First-principles data

We ran r2SCAN meta-GGA on Ti substituting for Ru at the Σ3 (111)[1-10] symmetric tilt grain boundary in CsCl-type RuAl (one solute atom per 0.62 nm²) (remark: not checked against measurements) and found that its ΔE_seg for the lowest-energy segregation site, bulk RuAl substitutional reference (negative = attractive) is -0.67 eV.